Formula & Space group & System & Method & Electron affinity [eV] & lab value \\
\hline
MoCsO$_{3}$ & P2$_{1}$/m, no. 11 & (110) facet, 8.0-Å-thick slab & HSE06 hybrid DFT & 1.83 & - \\
ZrTl$_{2}$Br$_{6}$ & R$\bar{3}$, no. 148 & freestanding sheet, N = 3 layers & HSE06 hybrid DFT & 3.70 & - \\
MgSbSe$_{2}$Br & C2/m, no. 12 & (100) facet, 13.0-Å-thick slab & r2SCAN meta-GGA & 4.38 & - \\
RhCsSe$_{2}$ & P$\bar{3}$m1, no. 164 & (11$\bar{2}$0) facet, 7.7-Å-thick slab & HISS & 2.26 & - \\
In2Al2PSb3 & Cm & (010) surface, 4.4 Å film & HSE06 hybrid DFT & 3.44 & - \\
CuAlSe2 & R3m & (11-20) surface, 9.9 Å film & DFT (PBEsol) & 4.64 & - \\
HfRb$_{4}$Te$_{4}$ & I$\bar{4}$2m, no. 121 & (110) facet, 10.5-Å-thick slab & HSE06 hybrid DFT & 1.74 & - \\
Ca2Hf3O8 & C2/m & (100) surface, 15.7 Å film & OFR2 & 0.50 & - \\
PbMgS$_{2}$ & R$\bar{3}$m, no. 166 & (11$\bar{2}$0) facet, 7.8-Å-thick slab & DFT-LDA & 3.49 & - \\
GaSb & P42/mnm & (001) surface, 6.5 Å film & r2SCAN meta-GGA & 4.83 & GaSb (cubic, F-43m): electron affinity 4.06 eV (300 K) \\
Ga$_{5}$N$_{2}$P$_{3}$ & Imm2, no. 44 & (100) facet, 3.6-Å-thick slab & HSE06 hybrid DFT & 3.28 & - \\
VTaO4 & P21/c & (001) surface, 5.0 Å film & r2SCAN meta-GGA & 4.40 & - \\